InSb2O4Br [P4/mmm], neutral Sb-on-In antisite, 32-atom cell by DFT-PBEsol => calculated largest energy gap near the Fermi level 0.805 eV, calculated HOMO-LUMO gap 0.805 eV
HfSn4SSe9, Al substituting for Sn (AlSn) (site 2 of 4) in a sheet, Al doping level: 12.5% by DFT-HSE06 => calculated largest energy gap near the Fermi level 0.641 eV, calculated HOMO-LUMO gap 0.000 eV
NbTeBr3 [P2/c], neutral Te vacancy (VTe), supercell of 40 atoms by HSE06+D3(BJ) => calculated largest energy gap near the Fermi level 1.524 eV, calculated HOMO-LUMO gap 1.524 eV
scandium cadmium tin oxide Sc2CdSnO6 [R3], Zr substituting for Sc (ZrSc) (site 2 of 2), on 1 of 8 sublattice sites by r2SCAN+D3(BJ) => calculated largest energy gap near the Fermi level 3.183 eV, calculated HOMO-LUMO gap 0.000 eV